Calculated properties

Formula & Space group & Functional & Result & observed \\
\hline
NaCdP & F-43m & DFT-r2SCAN & density 4.26 g/cm³; cohesive energy 2.26 eV/atom & - \\
Mn2P & F-43m & DFT-r2SCAN & formation energy -0.35 eV/atom & - \\
NaOH & Cmcm & DFT-r2SCAN & bulk modulus 44 GPa & - \\
TlAgS & P21/m & r²SCAN+rVV10 & volume 24.4 Å³/atom & - \\
monoclinic CaCoSi$_{2}$O$_{6}$ & No. 15 & DFT-PBE & density 3.64 g/cm³; energy above competing phases 88 meV/atom; cohesive energy 5.91 eV/atom & - \\
trigonal LiCdI$_{3}$ & No. 156 & vdW-DF3-opt2 & net magnetic moment 0.00 μB/atom & - \\
silicon-II & - & DFT-r2SCAN & net magnetic moment 0.00 μB/atom & - \\
MnCo4Ga & Cmmm & DFT-r2SCAN & formation energy -0.15 eV/atom & - \\
cubic Cr$_{6}$CSb$_{2}$N & No. 225 & DFT-PBE & shear modulus 63 GPa; Young's modulus 167 GPa & - \\
RbTlO & C2/m & DFT-HSE06 & theoretical least direct gap 2.59 eV & - \\
monoclinic Ba$_{2}$AgTa$_{3}$O$_{10}$ & No. 12 & r²SCAN+rVV10 & net magnetic moment 0.00 μB/atom & - \\
orthorhombic RbKPa$_{2}$Si$_{4}$O$_{14}$ & No. 38 & DFT-r2SCAN & formation energy -3.20 eV/atom & - \\
cubic Tl$_{3}$VSe$_{4}$ & No. 217 & DFT-r2SCAN & electronic permittivity by r2SCAN 8.61 & - \\
orthorhombic NaAuS & No. 70 & DFT-PBE & density 5.92 g/cm³; energy above competing phases 5 meV/atom; cohesive energy 3.08 eV/atom & - \\
columbite titania & - & DFT-r2SCAN & density 4.33 g/cm³; energy above competing phases 8 meV/atom; cohesive energy 6.77 eV/atom & density = 4.33 g/cm³ (columbite TiO2-II); TiO2 (phase not stated): cohesive energy = 1913 kJ/mol (atomisation enthalpy at 298 K) \\
tetragonal LiCo$_{2}$O$_{4}$ & No. 141 & r²SCAN+U & density 4.96 g/cm³; energy above competing phases 6 meV/atom & - \\
Cr3NiSb4 & Fmm2 & DFT-r2SCAN & volume 20.0 Å³/atom & - \\
C15 ScAl$_{2}$ & - & DFT-r2SCAN & density 3.05 g/cm³; cohesive energy 4.27 eV/atom; states at Fermi level 0.568 per eV per atom & density = 3.017 g/cm³ (X-ray density) \\
tetragonal AgBeSiP$_{5}$ & No. 82 & HSEsol & net magnetic moment 0.00 μB/atom & - \\
tetragonal Eu$_{4}$Ti$_{3}$O$_{10}$ & No. 139 & DFT-r2SCAN & volume 12.4 Å³/atom & - \\
tetragonal Hf$_{2}$Ni$_{2}$Sn & No. 136 & DFT-r2SCAN & net magnetic moment 0.00 μB/atom & - \\
K2NaCoCl6 & R-3 & r²SCAN+rVV10 & volume 23.4 Å³/atom & - \\
CaPtIn & Pnma & DFT-PBE & density 8.44 g/cm³; energy above competing phases -29 meV/atom; cohesive energy 4.08 eV/atom; states at Fermi level 0.46 per eV per atom & - \\
orthorhombic barium cerate & No. 74 & DFT-HSE06 & theoretical least direct gap 4.12 eV & BaCeO3 (perovskite, Pnma): band gap = 3.2 eV \\